Calculated properties

We ran r²SCAN+rVV10 with HSE06 band edges on the point defect V_Te in defect chalcopyrite zinc gallium telluride (defect formation energy minimized over growth conditions) and found that its formation energy with Fermi level in mid gap is 1.98 eV.
When the point defect V_Mg in AsBaFMg (P4/nmm) (defect formation energy minimized over growth conditions) is calculated with r²SCAN with HSE06 band edges (remark: further charges may be stable), the formation energy with Fermi level in mid gap is 1.19 eV.
When the point defect N_Te in Cd5S4Te (I-4m2) is calculated with HSE (remark: further charges may be stable), the transition level above valence band (0/-1) is 0.16 eV and the transition level below conduction band (0/-1) is 1.22 eV.
When a (100)-oriented surface of Cu3PS2Se2 (Pmn21) (S termination above 2 Cu) is calculated with r²SCAN, the work function is 5.77 eV.
When a (101)-oriented surface of GeTiY (P4/nmm) (a half layer of Ge termination above Ti) is calculated with r²SCAN, the surface energy is 1.67 J/m2.
When spinel magnesium scandium selenide is calculated with r²SCAN with HSE06 band edges, the p type limit above valence band is -0.04 eV and the n type limit below conduction band is -0.30 eV.
When the point defect Ge_Si in 4H-silicon carbide (P63mc) is calculated with HSE (remark: shallow levels aren't counted), the only stable charge is 0 e.
When the (102) surface of ScAsS (Pnma) (ending in As over S, from the bulk band edges) is calculated with HSE, the electron affinity is 5.48 eV.